Q: What does r2SCAN give for OsAl3 (space group P6_3/mmc)?
A: The total magnetic moment per atom is 0.00 μB per atom.